First-principles data

* AlBN₂, two-dimensional structure: HSE06 electron affinity χ 1.61 eV
* CoWP [Pnma]: MACE-MPA-0 (machine-learned potential) E_form -0.46 eV atom⁻¹
* Hf2ZrTaO8 [Amm2], neutral Ta interstitial, 24-atom cell, from the pure elements: r2SCAN (remark: doubtful: it includes the strain energy of another functional's geometry) formation energy E_f 5.43 eV
* Hf₄SeS₇ [P3m1]: LAK orientationally averaged effective hole mass (harmonic average) 0.673 m₀